{"compound": "Cl3Li2Tl", "system": "(010)-oriented film, about 8 Å thick (on the ordered crystal's own axes), with Cs for the outermost Tl", "method": "PBEsol", "EA [eV]": 1.63}
{"compound": "orthorhombic CuNi2Ti(001)", "space_group": "Pmmn, orthorhombic", "system": "13.1 Å film", "method": "HSE06", "remark": "doubtful: it includes the strain energy of another functional's geometry", "surface energy γ [J m⁻²]": 2.17}
{"compound": "trigonal Al3Co", "space_group": "P-3m1, trigonal", "method": "r2SCAN", "magnetic moment per atom [μB/atom]": 0.21}
{"compound": "tetragonal Cu2Hf(110)", "space_group": "I4/mmm, tetragonal", "system": "9.2 Å film", "method": "r2SCAN", "surface energy γ [J m⁻²]": 1.61}
{"compound": "tetragonal AlGaHf(100)", "space_group": "P4/nmm, tetragonal", "system": "7.7 Å film", "method": "r2SCAN+SOC", "remark": "doubtful: it includes the strain energy of another functional's geometry", "surface energy γ [J m⁻²]": 1.76}
{"compound": "tetragonal InLaO(100)", "space_group": "P4/nmm, tetragonal", "system": "4.0 Å film", "method": "r2SCAN", "average nearest-neighbour interatomic distance [Å]": 2.465, "slab thickness between the outermost nuclei [Å]": 1.964, "minimum distance between any two atoms [Å]": 2.269}
{"compound": "orthorhombic Al2LuNi(001)", "space_group": "Cmcm, orthorhombic", "system": "6.8 Å film", "method": "r2SCAN", "average nearest-neighbour interatomic distance [Å]": 2.481, "slab thickness between the outermost nuclei [Å]": 5.863, "minimum distance between any two atoms [Å]": 2.378}
{"compound": "orthorhombic Fr2MgSe2", "space_group": "Ibam, orthorhombic", "method": "MS-PBEl", "volume [Å³/atom]": 40.9}
{"compound": "Ti17Sn", "space_group": "Pmmm", "system": "middle pair", "method": "LDA", "DOS within ~0.4 eV of EF [states/eV per atom]": 1.193}
{"compound": "orthorhombic Cu2SiTe3(100)", "space_group": "Imm2, orthorhombic", "system": "4.2 Å film", "method": "vdW-DF3-opt1", "remark": "doubtful: it includes the strain energy of another functional's geometry", "surface energy γ [J m⁻²]": 0.44}
{"compound": "tetragonal CaCu2P2(100)", "space_group": "P4/nmm, tetragonal", "system": "7.9 Å film", "method": "BEEF-vdW", "DOS within ~0.2 eV of EF [states/eV per atom]": 0.494}
{"compound": "orthorhombic BCoCr", "space_group": "Fmmm, orthorhombic", "system": "V_B^0, 36-atom cell, from the pure elements", "method": "r2SCAN", "remark": "doubtful", "E_form [eV]": 1.63}
{"compound": "rhombohedral F6PdZr", "space_group": "R-3, rhombohedral", "system": "Pd_i^0, 32-atom cell, from the pure elements", "method": "MACE-MPA-0 (machine-learned potential)", "E_form [eV]": 2.26}
{"compound": "tetragonal FeIr2Rh(100)", "space_group": "I-4m2, tetragonal", "system": "3.8 Å film", "method": "BEEF-vdW", "remark": "doubtful: it includes the strain energy of another functional's geometry", "surface energy γ [J m⁻²]": 2.51}
{"compound": "trigonal Al2AsGa2P3(11-20)", "space_group": "P3m1, trigonal", "system": "7.8 Å film", "method": "r2SCAN+D4", "surface energy γ [J m⁻²]": 0.93}
{"compound": "orthorhombic Pb2Se3Sn(010)", "space_group": "Cmmm, orthorhombic", "system": "9.1 Å film", "method": "r2SCAN", "IP [eV]": 4.19}
{"compound": "Co2NiPd11Sb2", "space_group": "I4/mmm", "method": "SOGGA11", "DOS within ~0.4 eV of EF [states/eV per atom]": 1.137, "spin polarization near EF [%]": -51.63, "maximum spin magnetic moment on a single atom [μ_B]": 2.113}
{"compound": "Fe6Co2Pd3Ni", "space_group": "P4mm", "method": "MS0", "DOS within ~0.4 eV of EF [states/eV per atom]": 0.603, "spin polarization near EF [%]": -53.48, "maximum spin magnetic moment on a single atom [μ_B]": 3.119}
{"compound": "hexagonal MnN2W", "space_group": "P63/mmc, hexagonal", "system": "V_Mn^0, 32-atom cell", "method": "PBEsol", "DOS within ~0.4 eV of EF [states/eV per atom]": 0.443, "spin polarization near EF [%]": -7.83, "M_tot per cell [μ_B]": 16.75, "maximum spin magnetic moment on a single atom [μ_B]": 2.257}
{"compound": "Y2ZrZn3", "space_group": "P-3m1", "system": "(10-10) surface, 16.8 Å film", "method": "PET-OMAD-S (machine-learned potential)", "surface energy γ [J m⁻²]": 1.24}
{"compound": "SmAu2Si2", "space_group": "I4/mmm", "method": "r2SCAN", "DOS within ~0.4 eV of EF [states/eV per atom]": 0.868, "spin polarization near EF [%]": 68.21, "maximum spin magnetic moment on a single atom [μ_B]": 5.316}
{"compound": "rhombohedral CoF6Li2Mg", "space_group": "R3, rhombohedral", "method": "r2SCAN", "formation energy from the elements [eV/atom]": -3.08}
{"compound": "Fe4Co5Ni7", "space_group": "P2/m", "system": "neutral Fe vacancy (site 4 of 4), 32-atom cell", "method": "HSE06", "DOS within ~0.4 eV of EF [states/eV per atom]": 0.278, "spin polarization near EF [%]": -28.92, "M_tot per cell [μ_B]": 51.69, "maximum spin magnetic moment on a single atom [μ_B]": 3.344}
{"compound": "tetragonal AgInPd5Sb", "space_group": "I4mm, tetragonal", "method": "r2SCAN", "formation energy from the elements [eV/atom]": -0.32}
{"compound": "Be2CuGaS4", "space_group": "I-42m", "system": "Si substituting for Ga, 1 in 4", "method": "r2SCAN", "substitutional energy [eV]": 2.60}
{"compound": "Sr6CuAg5Zn6", "space_group": "P-62m", "method": "BEEF-vdW", "calculated electronic band gap [eV]": 0.00}
{"compound": "rhombohedral MgPb3S5Sn(11-20)", "space_group": "R3m, rhombohedral", "system": "4.0 Å film", "method": "PBEsol", "EA [eV]": 2.97}
{"compound": "tetragonal AgCu2SbTe4", "space_group": "I-42m, tetragonal", "method": "GAM", "DOS within ~0.4 eV of EF [states/eV per atom]": 0.371}
{"compound": "monoclinic IrPdSi2(001)", "space_group": "P21/m, monoclinic", "system": "12.1 Å film", "method": "PET-OMat-S (machine-learned potential)", "surface energy γ [J m⁻²]": 1.68}
{"compound": "YAuSi", "space_group": "P31m", "system": "neutral Y vacancy, 27-atom cell, from the pure elements", "method": "r2SCAN", "E_form [eV]": 3.94}
{"compound": "Mn2Hg5", "space_group": "P4/mbm", "system": "(100) surface, 9.7 Å film", "method": "HSEsol", "magnetic moment per atom [μB/atom]": 1.25}
{"compound": "tetragonal Nb5O2", "space_group": "I4/mmm, tetragonal", "method": "r2SCAN+rVV10", "DOS within ~0.4 eV of EF [states/eV per atom]": 0.561}